B3LYP-D4/C-PCM with no outer waters run on [VF4(H2O)2]²⁻ dissolved in water, distorted octahedral, quartet finished: minimum vanadium-to-fluorine bond distance = 2.050 Å, greatest distance from V to a bonded F atom = 2.110 Å, length of the V–O(aqua) bond = 2.299 Å
B3LYP-D4/C-PCM with no outer waters run on [VF7]²⁻ dissolved in water, pentagonal bipyramid, spin multiplicity 1 finished: minimum vanadium-to-fluorine bond distance = 1.798 Å, greatest distance from V to a bonded F atom = 1.895 Å
B3LYP-D4/C-PCM with no outer waters run on [VF4(H2O)2] in water, geometry: octahedral, multiplicity: 2 finished: minimum vanadium-to-fluorine bond distance = 1.769 Å, greatest distance from V to a bonded F atom = 1.797 Å, length of the V–O(aqua) bond = 2.148 Å